Calculated properties

Within r²SCAN, Er2Mo3Si4 [P21/c] is found to have a mean interband ε2 from 800 to 2500 nm of 34.

AgZnF4 [P21/c] was studied in r²SCAN, where its elastic constant (C11) equals 124 GPa, its elastic constant (C12) equals 87.5 GPa, its elastic constant (C13) equals 71.1 GPa, its elastic constant (C22) equals 111 GPa, its elastic constant (C23) equals 72.5 GPa and its elastic constant (C33) equals 121 GPa.

NiPd2Sc4Zn [R-3m] was studied in r²SCAN, where its nearest neighbours (Sc–Ni) equals 2.73 Å, its nearest neighbours (Sc–Pd) equals 2.79 Å and its nearest neighbours (Sc–Zn) equals 2.87 Å.

Within r²SCAN, Mg3Pd2PtZn3 [P-62m] is found to have a states at the Fermi level of 0.35 per eV per atom.

Within r²SCAN, GeZr3 [I-4] is found to have a field gradient Vzz (Ge) of 3.73 ×10²¹ V/m², a field gradient's asymmetry (Ge) of 0.49, a quadrupole coupling size (Ge) of 17.7 MHz and a highest NQR line (Ge) of 2.89 MHz.

Within r²SCAN, BNNiPa [P4/nmm] is found to have a net magnetic moment of 0.00 μB/atom.

Within r²SCAN, Y5NiAg4 [P4/mmm] is found to have a unscreened plasma energy of free electrons of 4.95 eV, a least unscreened plasma energy over polarisations of 4.78 eV, a lowest plasmon of 11.56 eV, a plasmonic quality −ε1/ε2 at 633 nm of 0.47, a sunlight absorbed by an opaque piece of 39 % and a daylight through a 10 nm film of 51 %.

Within r2SCAN+rVV10, C5H8NO3PS [P21/c] is found to have an electrons per atom (filled shells, O 2p) of 5.0, a band centre from the valence band top (filled shells, O 2p) of -4.04 eV, an electrons per atom (filled shells, N 2p) of 3.5, a band centre from the valence band top (filled shells, N 2p) of -7.17 eV, an electrons per atom (filled shells, S 3p) of 4.7 and a band centre from the valence band top (filled shells, S 3p) of -0.87 eV.

Within r²SCAN, CuLaNiSn2 [P4/nmm] is found to have a permittivity at 633 nm (ε1) of 1.2 and a permittivity at 633 nm (ε2) of 13.

Within r2SCAN+rVV10, WMoTeS3 [P3m1] is found to have a volume of 19.8 Å³/atom.

LaMgGa [Pnma] was studied in r²SCAN, where its mean Bader basin volume (La) equals 25.5 Å³, its mean Bader basin volume (Mg) equals 13.6 Å³ and its mean Bader basin volume (Ga) equals 37.5 Å³.

AgO6V2 [P-1] was studied in r²SCAN, where its energy above hull equals 17 meV/atom, its cohesive energy equals 5.24 eV/atom and its density equals 4.87 g/cm³.